First-principles data

We ran HISS on H_i in amorphous InGaZnO₄ generated with a cooling rate of 270 K/ps (168-atom sample no. 3) (remark: a learned potential made the glass; the activation energy is too high, to judge by measurements) and found that its long-range E_m from the lowest-energy site in the +1 charge state is 1.74 eV.